{"formula": "AuAg2In", "sg": "P-3m1, no. 164", "xc": "GGA-PBEsol", "bulk modulus [GPa]": 104}
{"formula": "cadmium dolomite (MgCdC2O6)", "xc": "PET-OMAD-S (machine-learned potential)", "bulk modulus [GPa]": 106}
{"formula": "ordered Cd0.5Hg0.5S", "sg": "P-4m2, no. 115", "xc": "PET-OMAD-S (machine-learned potential)", "bulk modulus [GPa]": 59}
{"formula": "BeAlNi2", "sg": "Fm-3m", "xc": "GGA-PBE", "bulk modulus [GPa]": 167}
{"formula": "nickeline (NiAs)", "sg": "P63/mmc", "case": "at 4 GPa", "xc": "PET-OMAD-S (machine-learned potential)", "bulk modulus [GPa]": 159}
{"formula": "wurtzite AlN", "sg": "P63mc", "case": "-0.75% uniaxial strain along [11-20]", "xc": "GGA-PBEsol", "bulk modulus [GPa]": 205, "expt.": "unstrained AlN (P63mc): bulk modulus = 201 GPa (ceramic, hot pressed, 1% porosity)"}
{"formula": "NbWC", "sg": "P4/nmm, no. 129", "xc": "GGA-PBEsol", "bulk modulus [GPa]": 295}
{"formula": "YGaN2", "sg": "P-4m2, no. 115", "xc": "GGA-PBEsol", "bulk modulus [GPa]": 138}
{"formula": "Hg2ZnTe3", "sg": "P3m1, no. 156", "xc": "GGA-PBEsol", "bulk modulus [GPa]": 44}
{"formula": "ScGaPAs", "sg": "R3m, no. 160", "case": "on the lattice of InGaPAs", "xc": "LDA", "bulk modulus [GPa]": 73}
{"formula": "ordered TaAs0.75P0.25", "sg": "C2, no. 5", "xc": "GGA-PBEsol", "bulk modulus [GPa]": 198}
{"formula": "PbSnTe2", "sg": "R-3m", "xc": "GGA-PBEsol", "bulk modulus [GPa]": 46}